Computed values

Formula	Space group	Case	Theory	Quadrupole coupling eQVzz/h of ⁷⁵As [MHz]	Field-gradient asymmetry η	Net spin on the atom (in its Voronoi cell) [electrons]	Net s spin on the atom (in its PAW sphere) [electrons]	Net p spin on the atom (in its PAW sphere) [electrons]
zinc-blende GaAs	F-43m	O on As's site next to a vacancy of Ga, charge 0, spin 1, about Cs symmetry, nucleus: As with 3 Ga at 2.44 to 2.46 Å, with the most spin, mean of 2 alike	hybrid DFT (HSE06)	75.1	0.28	0.415	0.022	0.206